Calculated properties

According to transition-state theory on r2SCAN+rVV10, HfCl4 adsorbed on a full inhibitor layer of 1-hexene (bound by BuCHCH2 → C6H11* + ½ H2; 2.7 per nm²) on bare Cu(111) (1.48 nm² cell, gas at 10 Pa) (remark: not checked against measurements; with estimated vibrations) has a log10 of the equilibrium site occupancy (fraction of sites) by the intact molecule at 250 °C, neglecting reactions of -7.4.

At the transition-state theory on rev-vdW-DF2//r2SCAN+rVV10 level, H2 adsorbed on a full inhibitor layer of diethyl sulfide (bound by Et2S → C2H5S* + C2H5*; 2.2 per nm²) on bare TiN(100) slab (A = 1.78 nm², P = 10 Pa) (remark: r2SCAN+rVV10 missed its lab check on layers' densities and losses) shows a log10 of the equilibrium site occupancy (fraction of sites) by the intact molecule at 250 °C, neglecting reactions of -9.9.

According to transition-state theory on HSE06-D3(BJ)//r2SCAN+rVV10, RuO4 adsorbed on hydroxylated monoclinic HfO2(-111), with 2.3 terminal OH and 2.3 bridging OH per nm² (1.31 nm² cell, gas at 10 Pa) (remark: not checked against measurements) has a log10 of the equilibrium site occupancy (fraction of sites) by the intact molecule at 250 °C, neglecting reactions of -3.2.

According to transition-state theory on HSE06-D3(BJ)//r2SCAN+rVV10, tricarbonyl(trimethylenemethane)ruthenium adsorbed on a full inhibitor layer of butanethiol (bound by BuSH + OH* → C4H9S* + H2O; 5.8 per nm²), less one molecule per cell, on hydroxyl-covered hexagonal La2O3(0001) (OH coverage 10.0 nm⁻²) (A = 1.20 nm², P = 10 Pa) (remark: not checked against measurements; the slab has a lower form; the surface has many forms, and lower ones may exist; with estimated vibrations) has a log10 of the equilibrium site occupancy (fraction of sites) by the intact molecule at 250 °C, neglecting reactions of -8.4.